BaNiIn (C2/m, No. 12) | r²SCAN | interband part of Im ε(ω) at a photon energy of 0.5 eV 52 | interband part of Im ε(ω) at a photon energy of 0.75 eV 40 | interband part of Im ε(ω) at a photon energy of 1 eV 28 | interband part of Im ε(ω) at a photon energy of 1.25 eV 20 | interband part of Im ε(ω) at a photon energy of 1.5 eV 16 | interband part of Im ε(ω) at a photon energy of 2 eV 12
V2RhIrGe2 (Pm, No. 6) | r²SCAN | 3d orbital population per V atom (occupied states) 3.8 | centre of gravity of the occupied V 3d states with respect to the top of the valence band -1.61 eV | 4d orbital population per Rh atom (occupied states) 8.3 | centre of gravity of the occupied Rh 4d states with respect to the top of the valence band -3.22 eV | 5d orbital population per Ir atom (occupied states) 7.9 | centre of gravity of the occupied Ir 5d states with respect to the top of the valence band -3.41 eV
Mn3Cr3Te2O16 (P1, No. 1) | r2SCAN+U | electron effective mass m* 2.10 m_e
SbPO2F6 (P-1) | r2SCAN+rVV10 | 5s orbital population per Sb atom (occupied states) 0.6 | centre of gravity of the occupied Sb 5s states with respect to the top of the valence band -7.50 eV | 5p orbital population per Sb atom (occupied states) 0.9 | centre of gravity of the occupied Sb 5p states with respect to the top of the valence band -4.17 eV | 3p orbital population per P atom (occupied states) 1.0 | centre of gravity of the occupied P 3p states with respect to the top of the valence band -5.21 eV